Calculated properties

tetragonal Cu4Ni4Pt [I4/mmm, tetragonal], (100) surface plane, 7.6 Å thick; HSE06; N(E) within ~0.2 eV of E_F 0.268 states/eV per atom; spin polarization near the Fermi level -4.47 %; largest single-site spin moment (m_max) 1.039 Bohr magnetons
rhombohedral Bi2AgRuO6 [R3, rhombohedral], point defect Cu_i^{0}, 30-atom host supercell; r²SCAN; net spin magnetic moment per cell 8 Bohr magnetons; largest single-site spin moment (m_max) 1.561 Bohr magnetons
Ti4C2GeSn [P-6m2]; PET-OMat-S (machine-learned potential); V/N 14.2 A^3/atom
tetragonal CoEuGe3 [I4mm, tetragonal], (100) surface plane, 6.4 Å thick; HSE06 (remark: doubtful); N(E) within ~0.2 eV of E_F 0.214 states/eV per atom; spin polarization near the Fermi level 36.81 %
tetragonal RhIr4Nb5 [P4/mmm, tetragonal], point defect Pd_Rh, on 1 of 4 sublattice sites; vdW-DF3-opt1; substitutional energy 0.17 eV
orthorhombic dicobalt carbide (Co2C) [Pnnm, orthorhombic], (110) surface plane, 12.2 Å thick; LDA (remark: doubtful: it includes the strain energy of another functional's geometry); surface energy 3.02 J m-2
NbMnAu2 [P4/mmm], neutral Au-on-Mn antisite, 32-atom cell; HISS; N(E) within ~0.4 eV of E_F 0.447 states/eV per atom; spin polarization near the Fermi level 1.90 %; net spin magnetic moment per cell 4.572 Bohr magnetons; largest single-site spin moment (m_max) 4.543 Bohr magnetons
monoclinic MoTi4HfN6 [C2/m, monoclinic], (110) surface plane, 8.6 Å thick; HSE06; N(E) within ~0.2 eV of E_F 0.309 states/eV per atom
rock-salt titanium carbide [Fm-3m, cubic]; sX-LDA; N(E) within ~0.4 eV of E_F 0.102 states/eV per atom
rhombohedral Al2Pt4YMg [R-3m, rhombohedral], (11-20) surface plane, 6.4 Å thick; PET-OMat-S (machine-learned potential); surface energy 1.25 J m-2
tetragonal Ni2MgSi2 [I4/mmm, tetragonal], (100) surface plane, 5.7 Å thick; HSE12s (remark: doubtful); workfunction 4.47 eV
TlInSc2O4 [Cm]; HSE06; D_calc 5.564 g/cm3; ⟨d_NN⟩ 2.115 angstrom; mean interatomic distance between thallium and its 3 nearest neighbouring atoms 2.707 angstrom; mean interatomic distance between indium and its 3 nearest neighbouring atoms 2.379 angstrom